Simulation summary

1. M'-YTaO4 [P2/c], neutral Y-on-Ta antisite, 24-atom cell: PBE average outward displacement of the defect's nearest neighbors 0.194 Å, largest displacement magnitude among host-lattice atoms 0.343 Å
2. ReMo2WSe8 [Pmm2], V_{Se}[0] defect (next to 1 Mo and 2 W), 24-site supercell: rev-vdW-DF2 DOS within ~0.4 eV of E_F 0.295 states/eV per atom
3. Ga2Al5PAs6 [Cm]: optB88-vdW hole effective mass m_h* harmonically averaged over directions 0.220 m_0
4. lacunar spinel GaMo4S8 [F-43m]: AM05 largest local spin magnetic moment μ_spin 0.009 μ_B
5. SnPbSSe [R3m], (11-20) facet, t_film = 8.4 Å: WC E_vac − E_VBM 4.48 eV
6. marcasite-type NiSb2, (010) facet, t_film = 6.4 Å: LDA surface energy γ 1.15 J m⁻²
7. YSc4N5 [C2/m], (100) surface, 9.4 Å film: HSE06 calculated band-gap energy 1.34 eV
8. Sn3Si5 [R3m], P_{Si} defect (site 4 of 5), 1-in-20 doping, with +1.6% equibiaxial strain parallel to (0001): PBEsol (remark: doubtful: it includes the strain energy of another functional's geometry) substitutional energy 0.26 eV